{"formula": "Sr2SbO2Te2", "sg": "C2/m", "xc": "r²SCAN+rVV10", "ΔH_f [eV per atom]": -1.82}
{"formula": "HfPd7As2", "sg": "I4/mmm", "xc": "DFT (r2SCAN)", "density of states at the Fermi level with spin-orbit coupling [per eV per atom]": 0.47}
{"formula": "LaV4Fe8", "sg": "I4/mmm", "xc": "DFT (r2SCAN)", "cell volume per atom [Å³ per atom]": 14.0}
{"formula": "Ni₂InGa", "sg": "P6₃/mmc, no. 194", "xc": "DFT (r2SCAN)", "g(E_F) [per eV per atom]": 0.43}
{"formula": "Sn2SbO6", "sg": "P42/mnm", "xc": "DFT (r2SCAN)", "crystallographic density D_x [g/cm^3]": 6.67}
{"formula": "PdAu2Al6", "sg": "Immm", "xc": "DFT (r2SCAN)", "cell volume per atom [Å³ per atom]": 17.8}
{"formula": "MgRuIrSb", "sg": "F-43m, no. 216", "xc": "hybrid DFT (HSE06)", "computed band gap [eV]": 0.00}
{"formula": "Li2Sc2PaSe6", "sg": "C2/m", "xc": "r²SCAN shifted to the HSE06 gap", "computed onset–gap separation (E_onset − E_gap) [eV]": 0.05, "photon energy at which the direct absorption coefficient reaches 10 μm⁻¹ [eV]": 3.91, "direct optical absorption coefficient α at λ = 589 nm [per μm]": 7.3, "theoretical maximum power conversion efficiency of a 0.5 μm thick solar cell from direct absorption [%]": 24.9}
{"formula": "Sc2Nb3Si4", "sg": "P21/c", "xc": "DFT (r2SCAN)", "450 nm reflectance [%]": 47, "550 nm reflectance [%]": 48, "633 nm reflectance [%]": 50, "650 nm reflectance [%]": 50}
{"formula": "Cu₂TcBr₆", "sg": "R-3, no. 148", "xc": "r²SCAN+rVV10", "separation of the two highest valence bands in the VBM spin channel [eV]": 0.00}
{"formula": "Ti₃Ni₄Ga₂", "sg": "P-3m1, no. 164", "xc": "DFT (r2SCAN)", "distance between the nearest nickel and gallium atoms [Å]": 2.44, "distance between the nearest titanium and nickel atoms [Å]": 2.47}
{"formula": "Y2CoIr3Ge4", "sg": "P-4m2", "xc": "DFT (r2SCAN)", "average Bader charge of Y [e]": 1.82, "average Bader charge of Co [e]": -0.10, "average Bader charge of Ir [e]": -1.41, "average Bader charge of Ge [e]": 0.17}